Computed values

Calculations on substitutional nitrogen on the oxygen site (N(O)) (site 4 of 4) in O₄ScTa (P2₁, no. 4) (12.5% N) with r2SCAN yield a net spin moment of the cell of 1 μB and a largest spin moment on one atom of 0.532 μB. With r2SCAN+D3(BJ), we obtain for substitutional arsenic on the tellurium site (As(Te)) in NaO₂Rb₅Te (P4/mmm, no. 123) (1 in 4) a net spin moment of the cell of 1 μB and a largest spin moment on one atom of 0.740 μB. Calculations on substitutional molybdenum on the platinum site (Mo(Pt)) in tetragonal PtS (5% Mo) with r2SCAN (remark: doubtful: the cells may differ in a second way, such as a distortion that only some of them made, so their differences needn't come from the stated change) yield a net spin moment of the cell of 0.007 μB and a largest spin moment on one atom of 0.010 μB. With LDA+SOC, we obtain for Mo substituting for Sn in 4H-SnS2 (P63mc) (1 in 8) (remark: doubtful: the moment doesn't fit the electron count, so bands are partly filled on this k-mesh) a net spin moment of the cell of 0.600 μB, a largest spin moment on one atom of 0.383 μB and a largest orbital moment on one atom, in size of 0.020 μB. Calculations on substitutional barium on the potassium site (Ba(K)) in KNaO₆Ru₂ (C2/c, no. 15) (1 in 4) with r2SCAN (remark: not the ground state; doubtful: two programs disagree under PBEsol) yield a net spin moment of the cell of 7 μB. With PBEsol, we obtain for substitutional ruthenium on the iridium site (Ru(Ir)) in IrNi₇ (Fm3̄m, no. 225) (1 in 4) (remark: doubtful) a net spin moment of the cell of 17.74 μB. With AM05, we obtain for a neutral vacant carbon site (Va(C)) in C₄LaN₈RbSi (I4̄, no. 82) (30-atom cell) a net spin moment of the cell of 2 μB and a largest spin moment on one atom of 1.224 μB. With TM, we obtain for substitutional silver on the tin site (Ag(Sn)) in rutile O₂Sn (P4₂/mnm, no. 136) (1 in 8) (remark: doubtful: the moment doesn't fit the electron count, so bands are partly filled on this k-mesh) a net spin moment of the cell of 0.500 μB and a largest spin moment on one atom of 0.161 μB. With r2SCAN, we obtain for substitutional sodium on the lithium site (Na(Li)) in FeLiO₄Si (Pc, no. 7) (1 in 4) a net spin moment of the cell of 20 μB and a largest spin moment on one atom of 3.889 μB. With HSE06, we obtain for substitutional arsenic on the oxygen site (As(O)) (site 1 of 3) in trilayer nickelate La₄Ni₃O₈ (1 in 16) (remark: doubtful: the cells may differ in a second way, such as a distortion that only some of them made, so their differences needn't come from the stated change) a net spin moment of the cell of 1.454 μB and a largest spin moment on one atom of 1.104 μB. With SCAN+rVV10, we obtain for substitutional carbon on the oxygen site (C(O)) (site 3 of 3) in double perovskite La₂MgO₆Ti (1 in 24) a net spin moment of the cell of 2 μB and a largest spin moment on one atom of 0.740 μB. Calculations on a neutral vacant scandium site (Va(Sc)) (site 1 of 2) in N₂ScY (C2/m, no. 12) (32-atom cell) with PBEsol (remark: doubtful: the moment doesn't fit the electron count, so bands are partly filled on this k-mesh) yield a net spin moment of the cell of 0.808 μB and a largest spin moment on one atom of 0.170 μB. Calculations on a neutral vacant antimony site (Va(Sb)) (next to 2 Al and 2 In) in Al₃AsInSb₃ (Pm, no. 6) (32-atom cell) with optB88-vdW (remark: doubtful) yield a net spin moment of the cell of 0.128 μB and a largest spin moment on one atom of 0.014 μB. Calculations on substitutional chlorine on the oxygen site (Cl(O)) in fluorite O₂Pu (1 in 16) with HSE06 yield a net spin moment of the cell of 33 μB and a largest spin moment on one atom of 3.803 μB. With WC, we obtain for neutral interstitial gallium (Gaᵢ) in Ga₃NP₂ (I4̄m2, no. 119) (30-atom cell) (remark: doubtful: the moment doesn't fit the electron count, so bands are partly filled on this k-mesh) a net spin moment of the cell of 0.705 μB and a largest spin moment on one atom of 0.132 μB. With r2SCAN, we obtain for substitutional bismuth on the plutonium site (Bi(Pu)) in Cl₆PuRb₂ (P3̄m1, no. 164) (25% Bi) (remark: doubtful: the moment doesn't fit the electron count, so bands are partly filled on this k-mesh) a net spin moment of the cell of 11.17 μB and a largest spin moment on one atom of 3.937 μB. Calculations on substitutional silicon on the arsenic site (Si(As)) in zinc-blende AsIn (1 in 16) with mBJ (remark: doubtful) yield a net spin moment of the cell of 0.000 μB and a largest spin moment on one atom of 0.000 μB. With PBEsol, we obtain for a neutral Rb vacancy in Rb2TiBr6 (Fm-3m) (36-atom cell) (remark: doubtful) a net spin moment of the cell of 0.973 μB. With r2SCAN+rVV10, we obtain for a neutral vacant nitrogen site (Va(N)) (next to 4 Ga) in AsGa₄In₂N₅ (P3, no. 143) (36-atom cell) (remark: doubtful) a net spin moment of the cell of 0.481 μB and a largest spin moment on one atom of 0.019 μB. With r2SCAN, we obtain for a neutral Hg vacancy in HgMnO3 (R-3) (40-atom cell) a net spin moment of the cell of 1.998 μB and a largest spin moment on one atom of 2.615 μB. Calculations on Gd substituting for Bi in rhombohedral Bi2Se3 (R-3m) (1 in 14) with LDA+U+SOC yield a net spin moment of the cell of 6.979 μB, a largest spin moment on one atom of 6.850 μB and a largest orbital moment on one atom, in size of 0.011 μB. Calculations on substitutional tellurium on the zinc site (Te(Zn)) (site 1 of 2) in α-O₈V₂Zn₃ (1 in 6) with r2SCAN yield a net spin moment of the cell of 2 μB and a largest spin moment on one atom of 0.765 μB. With r2SCAN+rVV10, we obtain for a neutral vacant tantalum site (Va(Ta)) in O₆ScTaZr (P4₂nm, no. 102) (36-atom cell) a net spin moment of the cell of 5 μB and a largest spin moment on one atom of 1.111 μB. With r2SCAN, we obtain for substitutional arsenic on the sulfur site (As(S)) (site 2 of 3) in a sheet of S₆Se₄Sn₅ (1 in 12) (remark: doubtful) a net spin moment of the cell of 0.333 μB and a largest spin moment on one atom of 0.089 μB. Calculations on a neutral gallium antisite on the selenium site (Ga(Se)) (site 1 of 2) in AlGa₃S₂Se₂ (P3m1, no. 156) (32-atom cell) with r2SCAN+D4 (remark: doubtful: the moment doesn't fit the electron count, so bands are partly filled on this k-mesh) yield a net spin moment of the cell of 0.555 μB and a largest spin moment on one atom of 0.125 μB. Calculations on substitutional gadolinium on the titanium site (Gd(Ti)) in cubic O₃SrTi (Pm3̄m, no. 221) (25% Gd) with TASK yield a net spin moment of the cell of 6 μB and a largest spin moment on one atom of 6.591 μB. With HSE06, we obtain for substitutional yttrium on the calcium site (Y(Ca)) in cubic perovskite CaH₃Rb (1 in 8) (remark: doubtful) a net spin moment of the cell of 0.250 μB and a largest spin moment on one atom of 0.085 μB. Calculations on substitutional zinc on the indium site (Zn(In)) in 3R-AgInO₂ (1 in 7) with r2SCAN (remark: doubtful) yield a net spin moment of the cell of 1 μB. With PBEsol, we obtain for substitutional fluorine on the oxygen site (F(O)) in Al₂CO (I4̄2d, no. 122) (1 in 8) (remark: doubtful) a net spin moment of the cell of 0.183 μB and a largest spin moment on one atom of 0.004 μB. With r2SCAN, we obtain for a neutral vanadium antisite on the lanthanum site in La₂O₆VZn (R3̄, no. 148) (30-atom cell) a net spin moment of the cell of 5 μB and a largest spin moment on one atom of 1.774 μB. Calculations on neutral interstitial chlorine (Clᵢ) in Cl₁₇PW₆ (Imm2, no. 44) (24-atom cell) with MS0 yield a net spin moment of the cell of 1 μB and a largest spin moment on one atom of 0.849 μB. Calculations on a neutral vacant molybdenum site (Va(Mo)) (site 2 of 3) in Mo₂STe₃ (P6̄m2, no. 187) (36-atom cell) with r2SCAN+rVV10 (remark: doubtful) yield a net spin moment of the cell of 0.429 μB and a largest spin moment on one atom of 0.046 μB.